According to ωB97M-V//r2SCAN+rVV10, the reaction O-Cu(dmap)* + H2 → O-CuH* + Hdmap (co-reactant's ligand exchange; following O-H* + Cu(dmap)2 → O-Cu(dmap)* + Hdmap; the grafted Cu is bonded to one O and one OH of the surface; dmap = 1-dimethylamino-2-propoxo) on α-cristobalite SiO2(101) with 4.9 single silanols per nm² (1.63 nm² cell) (remark: r2SCAN+rVV10 missed its lab check on barriers; the reference surface relaxed to a lower form) has an energy barrier measured from the adsorbed state of 1.30 eV, a transition-state energy relative to the separated reactants of 1.24 eV, a reverse activation energy from the adsorbed products of 0.88 eV and a max(Ej − Ei) over all states i and later states j of the reaction path, including the desorbed state of 1.96 eV.
According to r2SCAN meta-GGA, an O atom (bonded to 2 In and 2 Ga; 3.50 Å from the defect) at an O vacancy (charge +2; the missing O was bonded to 2 In and 2 Ga; nearest metals In at 1.8 Å, Ga at 2.1 Å, In at 2.2 Å, Ga at 2.6 Å and Ga at 3.4 Å) in amorphous In-Ga oxide (In:Ga = 2:1) (remark: such values missed their lab check; a learned potential made the glass; includes a lasting rearrangement of the glass) has a C_Q (e²qQ/h) of ¹⁷O of -3.07 MHz and a η (EFG) of 0.38.
At the r2SCAN meta-GGA level, interstitial H (H_i) diffusion in Ta4N5 [I4/m] (remark: not checked against measurements) shows a diffusion barrier along [001] without ZPE correction of 2.00 eV and a [001] migration barrier ΔE_mig including zero-point vibrational energy (ZPVE) of 1.95 eV.
According to rev-vdW-DF2, Ag_3 on bare Ge(100)-p(2×2) with tilted (buckled) dimers (lowest-lying isomer found, unreacted with the support) (remark: the same calculation in r2SCAN+rVV10 missed its lab check; may include a change of the surface itself; an atom lies within the surface) has an E_(N−1) + E1 − EN (adsorbed clusters and isolated adatom) of 0.35 eV.
According to ωB97X-D3(BJ), the reaction of TiFI3 with HI to form TiI4 and HF in the gas phase has a molar reaction entropy ΔrS at T = 298 K and p = 1 bar of -23.6 J/(mol K) and a zero-point energy correction to the reaction enthalpy of 6.1 kJ/mol.
According to r2SCAN + one-dimensional multiphonon theory with HSE06 coupling, B on Ga's site next to Li on Ga's site in wurtzite GaN [P63mc] (net spin 1 μB at charge -1 and 0 μB at charge -2) (remark: from an extrapolated curve; other routes probably dominate; near or past the s-wave limit, so it only shows fast capture; such values missed their lab check badly, and real capture can be far faster) has a hole capture cross section by direct multiphonon emission at 300 K for the defect in charge state -2 of 6.5e-14 cm².
At the r2SCAN+rVV10 level, an O atom (in C6H15O3Si; bonded to C and Si) of reacted Si(OEt)4 (split into C6H15O3Si (on Hf and O) and C2H5O (on Hf)) on clean monoclinic HfO2(001) surface (at a coverage of 0.95/nm²) (remark: the surface is metastable, as it has a lower form; other products may be lower) shows a length of the O–C bond of 1.45 Å, a length of the O–Si bond of 1.61 Å and a height h above the top non-H atom of the adsorbate-free slab of 2.7 Å.
At the harmonic transition-state theory on optB88-vdW//rev-vdW-DF2 level, the reaction Nb(Cp)* → Nb(cyclo[CCHCHCHCH])* + H* on Si-terminated NbSi2(10-12) precovered with 15.6 Si per nm² (simulation cell of 1.53 nm² in the surface plane) (remark: the same calculation in rev-vdW-DF2 missed its lab check on clean surfaces' barriers; the surface itself rearranges; the layer rearranges into a lower form than its reference; an adsorbed state may be short-lived; the layer has a lower arrangement that the search missed; the saddle has no imaginary mode on a rigid slab; counts from the reactant's rearranged layer; the layer is metastable; the barrier may be too low, as DFT didn't follow the whole path; the saddle is mainly another motion than the bond's breaking; may be too fast, as any rise to the separated fragments isn't counted) shows a log₁₀ of the forward rate constant kf (s⁻¹) at 200 °C of -3.8, a log₁₀ of the forward rate constant kf (s⁻¹) at 300 °C of -1.0 and a log₁₀ of the forward rate constant kf (s⁻¹) at 400 °C of 0.9.
According to r2SCAN meta-GGA, an O atom (bonded to 2 Ga and 1 Zn; 2.82 Å from the defect) at an O vacancy (charge +2; the missing O was bonded to 2 Ga and 1 Zn; nearest metals Zn at 1.7 Å, Ga at 2.2 Å, Ga at 2.6 Å, Ga at 3.1 Å and Zn at 3.1 Å) in amorphous Ga-Zn mixed oxide with a molar Ga-to-Zn ratio of 2:1 (remark: such values missed their lab check; a learned potential made the glass; includes a lasting rearrangement of the glass) has a C_Q (e²qQ/h) of ¹⁷O of 5.95 MHz and a η (EFG) of 0.49.
At the RPBE on r2SCAN geometries level, solute Ag atoms in TaN [P-62m] (chemical-potential range limited by precipitation of the pure elements or by vacancies forming spontaneously, without other compounds as competing phases) (remark: the same calculation in r2SCAN missed its lab check; may not be converged with the cell's size; this route is in doubt) shows an equilibrium activation energy for diffusion by the Ta vacancy mechanism, relative to its most stable site (Ta-rich limit) of 6.07 eV and a N-rich equilibrium activation enthalpy of diffusion via V_Ta, with its most stable site as the zero of energy of 4.10 eV.
According to PBEsol on HSE06 geometries, an O vacancy (charge 0; 0.7 Å into the amorphous SiO2 from the interface at the C face (000-1) of 4H-SiC; nearest its centre are Si at 1.2 Å, C at 1.2 Å and O at 2.1 Å) in a stack of SiO2 on the polar faces of 4H-SiC (remark: atoms' shifts narrowly missed their lab check; one small model of the interface) has a defect-induced initial-state ΔEB(Si 2p) for one atom at a distance of 1.2 Å from the defect center of 0.09 eV, a defect-induced initial-state ΔEB(C 1s) for one atom at a distance of 1.2 Å from the defect center of -0.80 eV, a defect-induced initial-state ΔEB(O 1s) for one atom at a distance of 2.1 Å from the defect center of -0.03 eV, a defect-induced initial-state ΔEB(O 1s) for one atom at a distance of 2.3 Å from the defect center of -0.19 eV, a defect-induced initial-state ΔEB(Si 2p) for one atom at a distance of 2.5 Å from the defect center of 0.14 eV and a defect-induced initial-state ΔEB(O 1s) for one atom at a distance of 2.6 Å from the defect center of -0.10 eV.
At the harmonic transition-state theory on r2SCAN+rVV10//rev-vdW-DF2 level, the reaction CN* → C* + N* on Si-terminated HfSi(210) (axes b < c < a) (remark: the same calculation in rev-vdW-DF2 missed its lab check on barriers; the surface itself rearranges) shows a log₁₀ of the forward rate constant kf (s⁻¹) at 200 °C of 2.9, a log₁₀ of the forward rate constant kf (s⁻¹) at 300 °C of 4.7, a log₁₀ of the forward rate constant kf (s⁻¹) at 400 °C of 6.0 and a log10 of the reverse rate constant in s⁻¹ at 300 °C, per site at unit coverages of 2.9.
At the HSE06 hybrid DFT level, Au on a lattice site adjacent to B on a lattice site in Si-I (lowest-energy structure taken separately for each charge) shows a lowest principal value of the elastic dipole tensor for q = +1, EF = E_VBM (positive = expansive) of -12.2 eV, a median eigenvalue of Pij for q = +1 and EF = Ev (positive = lattice expansion) of -12.2 eV and a largest principal value of the elastic dipole tensor in charge state +1 with the Fermi level at the VBM (positive for lattice expansion) of -2.3 eV.
According to harmonic transition-state theory on rev-vdW-DF2, the reaction HCl* → Cl* + H* on Si-terminated IrSi(011) (axes b < a < c) precovered with 10.2 P per nm² (1.57 nm² cell) (remark: this method missed its lab check on clean surfaces' barriers; the surface itself rearranges; the layer rearranges into a higher form than its reference, and a lower one may exist; an adsorbed state may be short-lived) has a log10 of the reverse rate constant in s⁻¹ at 300 °C, per site at unit coverages of 7.5.
According to HSE06 hybrid DFT, Mg replacing Al in rhombohedral perovskite LaAlO3 (total magnetization (μB): 1 for q = 0, 0 for q = -1) has an E(0/1-) - E_VBM of 0.30 eV and an E_CBM - E(0/1-) of 5.17 eV.
At the rev-vdW-DF2//r2SCAN+rVV10 level, the ligand transfer F* + HBr → Br* + HF, which hands Br to a top Al atom (originally bonded to 6 F) on α-AlF3(01-12) at its sixfold site (1.92 nm² cell) (remark: r2SCAN+rVV10 missed its lab check on barriers; a higher saddle may lie on the way; a lower path may exist) shows an energy barrier from the adsorbed state of 1.18 eV, a transition-state energy relative to the separated reactants of 0.34 eV, a reverse activation energy from the adsorbed products of 1.32 eV and a largest cumulative energy rise from any state to a later one on the reaction and desorption pathway of 1.36 eV.